Simulation summary

amorphous SiO2 bearing 2.1 trimethylsiloxy groups and 2.1 OH groups per nm², etch step (*O)3Si(OH) + HF(g) + HF(g) → (*O)3SiF + HF(g) + H2O(g) (HF replacing OH, with a second HF as the proton's relay), at the Si atom initially coordinated to four O atoms at 1.60, 1.61, 1.62 and 1.65 Å, breaking the 1.62 Å bond, 1.45 nm² supercell by r2SCAN+rVV10 (remark: one patch of a glass that a learned potential made; one site of one small amorphous model) -> Si–F distance of the newly created bond at the product geometry 1.58 Å